Calculations on InPtSb in P4/nmm, tetragonal with r²SCAN yield a states at the Fermi level of 0.45 per eV per atom. With r²SCAN, we obtain for LaThN2 in R-3m a states at the Fermi level of 0.33 per eV per atom. With r²SCAN, we obtain for MnTiHf in Amm2, orthorhombic a states at the Fermi level of 0.99 per eV per atom. Calculations on Mn3ZnN2 in P6_3/mmc, hexagonal with r²SCAN yield a states at the Fermi level of 0.31 per eV per atom. Calculations on Mo2WTa3 in P4/mmm, tetragonal with r²SCAN yield a states at the Fermi level of 0.65 per eV per atom. With r²SCAN, we obtain for NbNi7Pt4 in P-1 a states at the Fermi level of 0.86 per eV per atom. With r2SCAN+rVV10, we obtain for Sn3AsS6 in P21/m a states at the Fermi level of 0.23 per eV per atom. Calculations on TlPd2K2 in R-3m, rhombohedral with r2SCAN+rVV10 yield a states at the Fermi level of 0.46 per eV per atom. With r²SCAN, we obtain for YW2Si2C in P4/mmm a states at the Fermi level of 0.37 per eV per atom. Calculations on ZnIr4Y2Si3 in P-4m2, tetragonal with r²SCAN yield a states at the Fermi level of 0.65 per eV per atom. With r²SCAN, we obtain for TiNbGaAl in Pmmm a states at the Fermi level of 0.53 per eV per atom. With r2SCAN+rVV10, we obtain for ScYLa2Te4 in P2/m, monoclinic a states at the Fermi level of 0.64 per eV per atom.